First-principles data

[r2SCAN] intermetallic VCo3Al2 in No. 123, cell parameters taken from ZrCo3Al2: avg. NN distance r_NN = 2.533 Å, average distance from the V site to its 14 nearest neighbors = 2.706 Å
[r2SCAN] LuAlO3 (lutetium aluminum oxide) in No. 167, cell parameters taken from LaAlO3: avg. NN distance r_NN = 2.006 Å, average distance from the Lu site to its 12 nearest neighbors = 2.702 Å
[PBEsol] PbMoF6 (lead molybdenum fluoride) in No. 148: avg. NN distance r_NN = 2.017 Å, average distance from the Pb site to its 6 nearest neighbors = 2.447 Å
[r2SCAN] Hf2In2N (hafnium indium nitride) in No. 166, cell parameters taken from Ti2In2N: avg. NN distance r_NN = 2.367 Å, average distance from the Hf site to its 3 nearest neighbors = 2.184 Å
[r2SCAN] CuInSe2 in P-4m2, +3% biaxial strain in the (001) plane, other dimensions held: avg. NN distance r_NN = 2.527 Å, shortest center-to-vertex distance in the Se coordination polyhedron = 2.481 Å, longest center-to-vertex distance in the Se coordination polyhedron = 2.666 Å
[HSE06] ordered Cd0.75Hg0.25S0.5Se0.5 in No. 160, [0001], [11-20] shear strain component = +3.38%: avg. NN distance r_NN = 2.581 Å, shortest center-to-vertex distance in the Cd coordination polyhedron = 2.550 Å, longest center-to-vertex distance in the Cd coordination polyhedron = 2.666 Å
[r2SCAN] intermetallic Nb2IrPt5 in No. 139, -3% [100] uniaxial strain, lateral dimensions fixed: avg. NN distance r_NN = 2.700 Å, shortest center-to-vertex distance in the Ir coordination polyhedron = 2.700 Å, longest center-to-vertex distance in the Ir coordination polyhedron = 2.789 Å
[r2SCAN] intermetallic AuCu5Sn2 in No. 139, cell parameters taken from AuCu5Ga2: avg. NN distance r_NN = 2.626 Å, average distance from the Sn site to its 12 nearest neighbors = 2.645 Å
[r2SCAN] Zr3SiO8 in No. 121, cell parameters taken from Zr3GeO8: avg. NN distance r_NN = 1.898 Å, average distance from the Si site to its 4 nearest neighbors = 1.669 Å
[r2SCAN] Cu2NiPt in P4/mmm, on the lattice of Cu2NiCo: avg. NN distance r_NN = 2.452 Å, average distance from the Pt site to its 12 nearest neighbors = 2.518 Å
[PBEsol] BaPdP (barium palladium phosphide) in No. 194, cell parameters taken from BaCuP: avg. NN distance r_NN = 2.686 Å, average distance from the Pd site to its 3 nearest neighbors = 2.380 Å
[r2SCAN] intermetallic Au2ZnGa2 in No. 164, cell parameters taken from Pt2ZnGa2: avg. NN distance r_NN = 2.514 Å, average distance from the Au site to its 11 nearest neighbors = 2.736 Å
[r2SCAN] intermetallic Ti4TaV3Mn2 in No. 38, +3% [100] uniaxial strain, lateral dimensions fixed: avg. NN distance r_NN = 2.559 Å, shortest center-to-vertex distance in the V coordination polyhedron = 2.478 Å, longest center-to-vertex distance in the V coordination polyhedron = 3.314 Å
[r2SCAN] ordered Ga1.5Al1.5NAs2 in No. 156, cell parameters taken from In3Al3N2As4: avg. NN distance r_NN = 2.264 Å, mean distance between the Ga site and its first-shell neighbors = 2.345 Å
[r2SCAN] SrMgGa3 in I-4m2, on the lattice of SrMgAl3: avg. NN distance r_NN = 2.837 Å, mean distance between the Ga site and its first-shell neighbors = 2.750 Å
[PBEsol] intermetallic ErInCu4 in No. 216, cell parameters taken from ErAuCu4: avg. NN distance r_NN = 2.614 Å, average distance from the In site to its 16 nearest neighbors = 2.935 Å
[r2SCAN] NaCd2InSe3S in No. 8, cell parameters taken from NaCd2GaSe3S: avg. NN distance r_NN = 2.526 Å, average distance from the In site to its 4 nearest neighbors = 2.525 Å
[r2SCAN] GaBNP in No. 156, biaxially strained by -4.5% in the (10-10) plane, cell otherwise fixed: avg. NN distance r_NN = 1.730 Å, shortest center-to-vertex distance in the P coordination polyhedron = 1.920 Å, longest center-to-vertex distance in the P coordination polyhedron = 1.947 Å
[r2SCAN] TiTa4Mo in C2/m, +1.5% uniaxial strain along [100], other dimensions held: avg. NN distance r_NN = 2.785 Å, shortest center-to-vertex distance in the Mo coordination polyhedron = 2.749 Å, longest center-to-vertex distance in the Mo coordination polyhedron = 2.813 Å
[r2SCAN] FrCoF6 (francium cobalt fluoride) in No. 148, cell parameters taken from FrRhF6: avg. NN distance r_NN = 1.933 Å, average distance from the Co site to its 6 nearest neighbors = 1.751 Å
[r2SCAN] PdAuZn in I4mm, +2.25% biaxial strain in the (001) plane, other dimensions held: avg. NN distance r_NN = 2.659 Å, shortest center-to-vertex distance in the Pd coordination polyhedron = 2.614 Å, longest center-to-vertex distance in the Pd coordination polyhedron = 3.011 Å
[r2SCAN] CoSnO2 (cobalt tin oxide) in No. 194, cell parameters taken from CrSnO2: avg. NN distance r_NN = 2.082 Å, average distance from the Co site to its 6 nearest neighbors = 1.994 Å
[r2SCAN] intermetallic CrFeCoPb in No. 216, cell parameters taken from CrFeCoGe: avg. NN distance r_NN = 2.457 Å, average distance from the Pb site to its 8 nearest neighbors = 2.457 Å
[HSE06] BaBi2Al2O7 (barium bismuth aluminum oxide) in No. 155, biaxially strained by +1.5% in the (0001) plane, cell otherwise fixed: avg. NN distance r_NN = 1.900 Å, shortest center-to-vertex distance in the Bi coordination polyhedron = 2.064 Å, longest center-to-vertex distance in the Bi coordination polyhedron = 2.064 Å